low-density non-crystalline InGaZnO4 (mass density 5.53 g/cm³), O atom (bonded to 1 In, 1 Ga and 2 Zn; 3.02 Å from the defect) at interstitial H (charge -1; as H on metal; nearest metals Zn at 1.6 Å, Zn at 1.7 Å, Zn at 2.5 Å, Zn at 2.9 Å and Zn at 3.1 Å)
functional: LAK on r2SCAN geometries
remark: such values missed their lab check; a learned potential made the glass; usually not the lowest form at this charge; includes a lasting rearrangement of the glass
¹⁷O quadrupole coupling constant (C_Q): 1.62 MHz

a-InGaZnO (In:Ga:Zn = 5:1:3), O atom (bonded to 3 In and 1 Zn; 3.70 Å from the defect) at interstitial H (charge +1; as a hydroxyl; nearest metals In at 2.5 Å, In at 2.5 Å, In at 3.0 Å, In at 3.0 Å and In at 3.0 Å)
functional: r²SCAN
remark: such values missed their lab check; a learned potential made the glass
¹⁷O quadrupole coupling constant (C_Q): -1.25 MHz
quadrupolar asymmetry: 0.75